{"compound": "LiAuF4 (lithium tetrafluoroaurate)", "space_group": "C2/c", "method": "DD-r2SCANH with spin-orbit coupling", "offset of the lowest direct gap above the band gap computed with DD-r²SCANH [eV]": 0.00}
{"compound": "ZrCuRbS3", "space_group": "Cmmm", "method": "r2SCAN+rVV10", "weight loss as sulfur in the first decomposition step [%]": 7.1}
{"compound": "V4NaO8", "space_group": "Cm", "method": "r2SCAN+U", "maximum atomic magnetic moment μ_max [Bohr magnetons]": 1.31, "μ_0M_s [T]": 0.41, "energy gain of the FM state over the most stable alternative spin configuration [meV per magnetic atom]": 3}
{"compound": "RhTaTe4", "space_group": "C2/m", "method": "r2SCAN+rVV10", "ρ [g/cm³]": 8.18, "energy above the convex hull of competing phases [meV per atom]": -16, "E_coh [eV/atom]": 4.50, "DOS(E_F) [per eV per atom]": 0.14}